DFT results

## Al(CH3)2F adsorbed on Mo(110)
rev-vdW-DF2 results
remark: a pose with a barely broken bond is lower; some starts fell apart, so it may be short-lived
shortest bond from adsorbate Al to surface Mo: 2.78 Å
shortest bond from adsorbate C to surface Mo: 2.50 Å
shortest bond from adsorbate F to surface Mo: 2.20 Å
longest Al-C bond length within the adsorbate: 2.06 Å
Al-F bond length within the adsorbate: 1.80 Å